Simulation summary

Crystal & Symmetry & System & Functional & Remark & Result \\
\hline
amorphous In-Ga-Zn oxide (In:Ga:Zn = 10:1:1) & - & In atom (bonded to 6 O at 2.11 to 2.34 Å), defect-free, quenched sample 7 & DFT-r2SCAN & such values missed their lab check, which had only other elements; a learned potential made the glass & ¹¹⁵In quadrupole coupling C_Q (eQV_zz/h) 228 MHz; electric field gradient asymmetry parameter 0.70 \\
amorphous In-Ga oxide (In:Ga = 1:2) & - & Ga atom (bonded to 4 O at 1.84 to 1.90 Å), defect-free, quenched sample 7 & DFT-r2SCAN & such values missed their lab check; a learned potential made the glass & C_Q (e²qQ/h) of ⁷¹Ga -15.5 MHz; electric field gradient asymmetry parameter 0.60 \\
gas-phase ligand exchange Rh(Me-amd)(CO)2 + AlCl3 → RhCl(CO)2 + Al(Me-amd)Cl2 & - & Me-amd: N,N'-dimethylacetamidinate & transition-state theory with Eckart tunneling on r2SCAN-D4//ωB97X-D3(BJ) & not checked against measurements; in ωB97M-V at 300 °C it's limited by collisions, so only an upper bound; overstated, as the saddle lies below the reactants; the pair may be trapped as a complex & log10 k$_{HPL}$ at 100 °C (k in cm³/molecule/s) -9.6; log10 k$_{HPL}$ at 200 °C (k in cm³/molecule/s) -9.6; log10 k$_{HPL}$ at 300 °C (k in cm³/molecule/s) -9.5; log10 k$_{HPL}$ at 400 °C (k in cm³/molecule/s) -9.6 \\
reaction IrCp(CO)2* → IrCp(CO)* + CO* on Ir(111) precovered with 5.6 CO per nm² & - & supercell area of 1.61 nm² & optB88-vdW//rev-vdW-DF2 & the same calculation in rev-vdW-DF2 missed its lab check on clean surfaces' barriers; it binds differently on the clean surface & transition-state energy relative to that on the clean surface, both referenced to the gas phase 0.96 eV \\
amorphous Ga-Zn oxide (Ga:Zn = 1:1) & - & Zn atom (bonded to 3 O and 1 H; to 4 O without the defect; 1.95 Å from the defect) at an O vacancy holding two H (charge +2; as one H on metal and a hydroxyl; the missing O was bonded to 2 Ga and 1 Zn; nearest metals Ga at 1.8 Å, Zn at 2.2 Å, Ga at 2.9 Å, Zn at 3.1 Å and Ga at 3.2 Å) & LAK on r2SCAN geometries & such values missed their lab check; a learned potential made the glass & C_Q (e²qQ/h) of ⁶⁷Zn 37.7 MHz \\
4H-SiC & P63mc & P on Si's site next to a vacancy of Si, on the hexagonal site of Si and the quasi-cubic site of Si, net spin 3 μB at charge 0 and 2 μB at charge -1, in a metastable form at charge -1 & DD-r2SCAN + one-dimensional multiphonon theory with HSE06 coupling & the spin is unsure; other routes probably dominate; such values missed their lab check badly, and real capture can be far faster & σ$_p$(T = 300 K) for direct multiphonon capture of a hole at a defect of charge -1 2.1e-23 cm² \\
Zn$_2$SnO$_4$ (P$_{4122}$):Mo_Zn 12.5%, 3.1×10²¹ cm⁻³ & - & neutral dopant in a periodic supercell, site coordinated by 6 O, undoped r2SCAN lattice parameters, without SOC & DFT-r2SCAN & not checked against measurements; one dopant per cell can't show mixed charge states & number of free electrons donated by each dopant atom 1 \\
tetragonal TiAl$_3$ (titanium trialuminide) & I4/mmm, tetragonal & Rh incorporated on the Al sublattice (Rh$_{\mathrm{Al}}$), most stable of the symmetry-inequivalent sites, chemical-potential limits from the pure elements or the onset of spontaneous vacancies, other compounds neglected & RPBE on r2SCAN geometries & not checked against measurements & dissolution energy of Rh from bulk Rh (Ti-rich) -0.81 eV; dissolution energy of Rh from bulk Rh (Al-rich) -0.29 eV \\
CuAu-type InGaAs$_2$ & - & Be-Te pair (Be$_{\mathrm{Ga}}$–Te$_{\mathrm{As}}$), In and Ga in alternate (001) planes (the real alloy is mostly random), charge 0, Cs symmetry, local vibrational mode: the 3rd highest of 3 & DFT-r2SCAN & - & fraction of the mode's kinetic energy localized on the defect's Be atom 0.93; inclination to the c axis of the motion of the beryllium atom in the defect 51 ° \\
orthorhombic Sb2Se3 & Pnma & Ta on Sb's site, on the 4c site with 5 Se neighbours at a mean 2.84 Å & DD-RSH-CAM & spin-orbit coupling matters here, and is left out; less sure for a partly filled d or f shell & E(+2/+1) - E$_{VBM}$ 1.00 eV; E$_{CBM}$ - E(+2/+1) 0.37 eV \\
Si$_2$H$_6$* dissociation to SiH$_3$SiH$_2$* and H* on CH$_3$-precovered (10.3 nm⁻²), Si-terminated C54-TiSi$_2$(111) & - & supercell area of 1.36 nm² & harmonic transition-state theory on r2SCAN+rVV10//rev-vdW-DF2 & the same calculation in rev-vdW-DF2 missed its lab check on clean surfaces' barriers; the layer has a lower arrangement that the search missed; the surface itself rearranges; counts from the reactant's rearranged layer; may include a further rebuilding of the surface; the barrier may be too low, as DFT didn't follow the whole path & log10 of the probability of reaction per impinging gas molecule at 300 °C, provided the layer does not block it -22.3 \\
orthorhombic ZrSi$_2$ (zirconium disilicide) & Cmcm, orthorhombic & migration of the F interstitial, transport along [010], the axis of lowest mobility & r2SCAN + harmonic transition-state theory & not checked against measurements; most of the impurity would be trapped at vacancies, so a measured diffusivity would be lower & log10 of the diffusion coefficient in m²/s at 100 °C -25.7; log10 of the diffusion coefficient in m²/s at 400 °C -16.8; log10 of the diffusion coefficient in m²/s at 800 °C -12.7; diffusion activation energy Q (from the slope of the Arrhenius plot at 400 °C) 1.48 eV; log10 D$_0$ (D$_0$ in m²/s, T = 400 °C) -5.7 \\
step RuOF$_4$* + Si* → RuOF$_3$* + SiF* on Ru(0001) with a preadsorbed Si coverage of 11.8 nm⁻² & - & supercell area of 1.02 nm² & rev-vdW-DF2 & this method missed its lab check on clean surfaces' barriers; the layer has a lower arrangement that the search missed; the barrier may be too high, as the path starts above the reactants' lowest state; the surface itself rearranges; the layer rearranges into a higher form than its reference, and a lower one may exist; only an estimate, as no saddle converged & transition-state energy relative to that on the clean surface, both referenced to the gas phase -0.69 eV \\
bilayer of SnSSe (S-Sn-Se from the bottom) on SnSSe (Se-Sn-S from the bottom) in AcB BaC stacking & - & stacking sequence read from the bottom up, capital letters denote anions & rev-vdW-DF2 & not checked against measurements; sensitive to the choice of valence shells & energy relative to the AcB CbA stacking 70.83 meV per unit cell; d$_{int}$ (distance between the layers' facing atomic planes) 3.663 Å \\
monoclinic (P21/c) HfO2 with Ba on 3.12% of the cation sites and W on 3.12% of the cation sites & - & stress-free, one quasi-random Hf30BaWO64 cell & r2SCAN+rVV10 & - & ε$_r$^S (static, mean) 18.7; lowest principal clamped static permittivity ε^S 15.2; intermediate principal static κ at fixed strain 19.6; maximum principal value of the clamped static dielectric tensor (constant strain) 21.2 \\
monoclinic ZrO$_2$ (P21/c) alloyed with La and Mo at 6.25% and 3.12% of the metal sites, respectively & - & σ = 0, single SQS configuration, Zr$_{29}$La$_2$MoO$_{64}$ & DFT (LDA) & not checked against measurements & energy relative to the polar orthorhombic Pca2_1 phase -18.6 meV per formula unit \\
amorphous InGaZnO$_4$ with a surface OH density of 6.9 nm⁻² & - & band of the rock of CH3 bonded to C (the highest in wavenumber of 3 such; one mode per cell) at the reacting site after the step O-AlMe(OiPr)* + H2O → O-Al(OH)(OiPr)* + CH4 (earlier: AlMe2(OiPr) monomer binds at O-H and loses Me as CH4), 1.2 nm² surface cell & DFT-PBEsol & such values missed their lab check in r2SCAN+rVV10; one small patch, and a learned potential made the glass; the product may have lower forms & harmonic normal-mode frequency 1155 cm^-1 \\
W(110) + 0.9 F nm⁻² (terrace) & - & etch step *WOF2 + *F → WOF3(g) (the W is an adatom, and takes F from the terrace), 1.13 nm² supercell & transition-state theory on RPBE//r2SCAN+rVV10 & not checked against measurements; the products lie above the transition state; the saddle may be that of another motion; this method's largest rise lies between other states & log10(k [s⁻¹]) of the activated step at 25 °C 7.2; log10(k [s⁻¹]) of the activated step at 250 °C 10.0; log10(k [s⁻¹]) of the activated step at 600 °C 11.4 \\
reaction SiH3N(CH3)2* → SiH2N(CH3)2* + H* on Si-terminated PtSi(011) (axes b < a < c) precovered with 3.8 CH3 per nm² & - & supercell area of 1.58 nm² & rev-vdW-DF2 & this method missed its lab check on clean surfaces' barriers & reaction barrier measured from the adsorbed reactant 0.40 eV; transition-state energy relative to that on the clean surface, both referenced to the gas phase 0.41 eV \\
amorphous In-Ga-Zn oxide (In:Ga:Zn = 2:1:3) & - & O atom (bonded to 1 In and 3 Zn; 3.27 Å from the defect) at an O vacancy holding one H (charge -1; as H on metal; the missing O was bonded to 1 In and 3 Zn; nearest metals In at 1.6 Å, Zn at 2.0 Å, Zn at 2.0 Å, Zn at 2.2 Å and Zn at 3.1 Å) & DFT-r2SCAN & such values missed their lab check; a learned potential made the glass; it may ionize in a larger cell; metals trap two of the electrons, and in HSE06 such forms are almost never as stable as charge +1 & oxygen-17 quadrupolar coupling C_Q 2.96 MHz; electric field gradient asymmetry parameter 0.64 \\
amorphous indium-zinc oxide (5:1 In:Zn) & - & In atom (bonded to 5 O; 2.81 Å from the defect) at interstitial H (charge -1; as H on metal; nearest metals In at 1.9 Å, In at 2.0 Å, In at 2.8 Å, Zn at 3.0 Å and In at 3.2 Å) & LAK on r2SCAN geometries & such values missed their lab check, which had only other elements; a learned potential made the glass; usually not the lowest form at this charge; includes a lasting rearrangement of the glass & ¹¹⁵In quadrupole coupling C_Q (eQV_zz/h) -131 MHz \\
wurtzite aluminium nitride & P6$_3$mc, hexagonal & Y-Zn pair (Y$_{\mathrm{Al}}$–Zn$_{\mathrm{Al}}$), charge 0, spin 1/2, about Cs symmetry, nucleus: N with 4 Al at 1.89 to 1.90 Å, 2.99 Å from the atom with the most spin, mean of 2 alike & r2SCAN on HSE06 geometries & - & ¹⁴N NQCC -0.14 MHz; atomic spin population (Voronoi partitioning) 0.022 electrons \\
rutile TiO2 with 1 Zn for Ti and 1 interstitial Zn in 16 formula units & - & lowest arrangement found, stress-free, space group Cm, the ideal rutile cell's axes a ≤ b & DFT-PBEsol & the same calculation in PBEsol on the r2SCAN+rVV10 structure missed its lab check; the rutile cell can't hold a distortion that may lower it & aa component of the electronic dielectric tensor 6.72; bb component of the electronic dielectric tensor 6.74; high-frequency relative permittivity parallel to the c axis 8.01 \\
monoclinic WO$_3$ (tungstic oxide) & P2$_1$/c, monoclinic & Pd incorporated on the W sublattice (Pd$_{\mathrm{W}}$) & r2SCAN with HSE06 band edges & less sure for a partly filled d or f shell; the host's gap is unsure & E(+1/−1) - E$_{VBM}$ 1.27 eV; E$_{CBM}$ - E(+1/−1) 1.83 eV; E(−1/−2) - E$_{VBM}$ 1.35 eV; E$_{CBM}$ - E(−1/−2) 1.76 eV; E(−2/−3) - E$_{VBM}$ 2.43 eV; E$_{CBM}$ - E(−2/−3) 0.68 eV \\